First-principles data

| Crystal | Functional | Remark | log10 of the forward rate constant in s⁻¹ at 200 °C | log10 of the forward rate constant in s⁻¹ at 300 °C | log10 of the forward rate constant in s⁻¹ at 400 °C | log10 of the reverse reaction rate per site in s⁻¹ at unit coverages and 300 °C |
|---|---|---|---|---|---|---|
| reaction Ru(MeCp)* → Ru* + (MeCp)* on Ru(0001) | harmonic transition-state theory on r2SCAN+rVV10//rev-vdW-DF2 | the same calculation in rev-vdW-DF2 missed its lab check on barriers; DFT didn't follow the whole path | 4.3 | 5.6 | 6.5 | 6.0 |
| bond scission of adsorbed MoHO2Br that gives MoO2Br* and H* on molybdenum (110) | harmonic transition-state theory on rev-vdW-DF2 | this method missed its lab check on barriers | 9.0 | 9.8 | 10.3 | 8.2 |
| CCCCC* → CCC* + C2* on Rh(111) | harmonic transition-state theory on rev-vdW-DF2 | this method missed its lab check on barriers | -3.3 | -0.5 | 1.4 | 1.5 |